PBE+D3(BJ) gives Al4TeSe2S [P3m1] an electron effective mass m* of 0.47 m_0.
PET-OMat-S (machine-learned potential) predicts that titanium iron oxide (TiFeO4) [C222, no. 21] has a K0 of 142 GPa.
GGA-PBEsol gives Pd5InP [P4/mmm] an electronic DOS in a window of about ±0.2 eV centered on the Fermi energy of 0.161 states/eV per atom.
DFT-LDA predicts that Nb3TiSi2C6 [P3m1, no. 156] has an electronic DOS in a window of about ±0.4 eV centered on the Fermi energy of 0.310 states/eV per atom.